Task: estimate the DFT (r2SCAN) result for rhenium interstitial in amorphous Ru₅₀Ta₅₀ (inserted into the largest voids, then relaxed, average over sites) (remark: a learned potential made the glass).
Answer: q_Bader(Re) at the energy minimum -0.56 e, Bader volume of Re at its equilibrium site 17.8 Å³, local magnetic moment of Re in the relaxed position 0.0 μB and first-neighbour distance of the Re atom at its local energy minimum 2.47 angstrom

Q: What does r2SCAN+rVV10 give for one Re atom on free-standing graphene with a single C vacancy (where it lands)?
A: The Re Bader charge is 1.00 e, the Hirshfeld magnetic moment of Re is 0.77 μB, the total spin moment M_tot is 1 μB and the d_min(Re–C) is 1.89 angstrom.